Mn1 O6 Sr2 Ta1 (I4/m, No. 87), (001) surface by r2SCAN meta-GGA → H₂O adsorption energy with the functional used in this calculation -0.99 eV
C5 N10 Rb1 Y3 (P2₁/m, No. 11), (100) surface by r2SCAN meta-GGA → H₂O adsorption energy with the functional used in this calculation -0.94 eV
Cd1 Li2 O4 Ti1 (I4̄2m, No. 121), (001) surface by r2SCAN meta-GGA → H₂O adsorption energy with the functional used in this calculation -1.22 eV
ordered Hf₀.₅Ti₀.₅O₂ (C2/m, No. 12), (001) surface by r2SCAN meta-GGA → H₂O adsorption energy with the functional used in this calculation -0.85 eV, NH₃ adsorption energy with the functional used in this calculation -1.06 eV, relative adsorption energy ΔΔE_ads(H₂O − NH₃) from the density functional employed in this trial 0.21 eV